DFT results

Calculations on Bi2IrTe5 [P-1] with r2SCAN+rVV10 yield a magnetic moment of 0.00 μB/atom.

With DFT (r2SCAN), we obtain for Lu₂ZrO₅ [P1, #1] a density of 8.31 g/cm³, an energy above competing phases of 11 meV/atom and a cohesive energy of 7.39 eV/atom.